DFT results

Within rev-vdW-DF2, SnZnS2 in R3m is found to have an elastic stiffness coefficient c13 of 8.86 GPa, an elastic stiffness coefficient c33 of 28.47 GPa, an elastic stiffness coefficient c44 of 7.92 GPa and a Poisson's ratio from the Hill-averaged bulk and shear moduli of 0.264.

Ru5Si4Ta in P4/mmm was studied in r2SCAN+rVV10, where its N(E) within ~0.2 eV of EF equals 0.346 states/eV per atom.